DFT results

Within LAK on r²SCAN geometries, an In atom (bonded to 6 O; 2.75 Å from the defect) at interstitial H (charge +1; as a hydroxyl; nearest metals In at 2.4 Å, In at 2.7 Å, In at 2.8 Å, In at 2.9 Å and In at 3.7 Å) in amorphous In2O3 (remark: such values missed their lab check, which had only other elements; a learned potential made the glass) is found to have a ¹¹⁵In nuclear quadrupole coupling constant (C_Q) of 179 MHz.
Within HSE06 on r²SCAN geometries, an In atom (bonded to 5 O; 2.98 Å from the defect) at interstitial H (charge -1; as H on metal; nearest metals In at 1.8 Å, In at 2.0 Å, In at 3.0 Å, In at 3.4 Å and Ga at 3.5 Å) in amorphous In-Ga oxide (In:Ga = 2:1) (remark: such values missed their lab check, which had only other elements; a learned potential made the glass; usually not the lowest form at this charge; includes a lasting rearrangement of the glass) is found to have a ¹¹⁵In nuclear quadrupole coupling constant (C_Q) of 230 MHz.
An In atom (bonded to 5 O at 2.07 to 2.19 Å) in amorphous 2:3:1 indium-gallium-zinc oxide (no defects, quench #8) was studied in r²SCAN (remark: such values missed their lab check, which had only other elements; a learned potential made the glass), where its ¹¹⁵In nuclear quadrupole coupling constant (C_Q) equals 184 MHz and its EFG asymmetry parameter η equals 0.85.
An In atom (bonded to 6 O and 1 H; to 6 O without the defect; 2.14 Å from the defect) at interstitial H (charge -1; as H on metal; nearest metals In at 1.8 Å, In at 1.9 Å, In at 2.1 Å, Zn at 3.1 Å and In at 3.4 Å) in amorphous In-Zn mixed oxide with a molar In-to-Zn ratio of 5:1 was studied in LAK on r²SCAN geometries (remark: such values missed their lab check, which had only other elements; a learned potential made the glass; the structure isn't a minimum in HSE06; usually not the lowest form at this charge), where its ¹¹⁵In nuclear quadrupole coupling constant (C_Q) equals 168 MHz.
An In atom (bonded to 6 O; 3.96 Å from the defect) at an O vacancy (charge +2; the missing O was bonded to 2 In and 2 Zn; nearest metals Zn at 2.2 Å, Zn at 2.7 Å, In at 2.8 Å, In at 3.0 Å and Zn at 3.1 Å) in amorphous In-Zn mixed oxide with a molar In-to-Zn ratio of 1:2 was studied in LAK on r²SCAN geometries (remark: such values missed their lab check, which had only other elements; a learned potential made the glass), where its ¹¹⁵In nuclear quadrupole coupling constant (C_Q) equals 147 MHz.
An In atom (with a share of the trapped electrons; neighbours O at 2.12, 2.23, 2.26, 2.26 and 2.45 Å; nearest metal In at 3.04 Å; 2.0 Å from the defect) at an O vacancy (charge 0; the missing O was bonded to 2 In and 2 Zn; nearest metals In at 1.5 Å, In at 2.0 Å, Zn at 2.5 Å, Zn at 2.9 Å and Zn at 3.0 Å) in amorphous In-Zn mixed oxide with a molar In-to-Zn ratio of 1:3 was studied in r²SCAN (remark: such values missed their lab check, which had only other elements; a learned potential made the glass; includes a lasting rearrangement of the glass), where its ¹¹⁵In nuclear quadrupole coupling constant (C_Q) equals -198 MHz and its EFG asymmetry parameter η equals 0.73.
An In atom (bonded to 5 O at 2.04 to 2.34 Å) in amorphous In-Ga oxide (In:Ga = 1:2) (defect-free, quenched sample 7) was studied in r²SCAN (remark: such values missed their lab check, which had only other elements; a learned potential made the glass), where its ¹¹⁵In nuclear quadrupole coupling constant (C_Q) equals -287 MHz and its EFG asymmetry parameter η equals 0.45.
Within r²SCAN, an In atom (bonded to 4 O at 2.03 to 2.20 Å) in amorphous In-Ga mixed oxide with a molar In-to-Ga ratio of 1:1 (no defects, quench #6) (remark: such values missed their lab check, which had only other elements; a learned potential made the glass; the sign means little, as η is near 1) is found to have a ¹¹⁵In nuclear quadrupole coupling constant (C_Q) of 200 MHz and an EFG asymmetry parameter η of 0.92.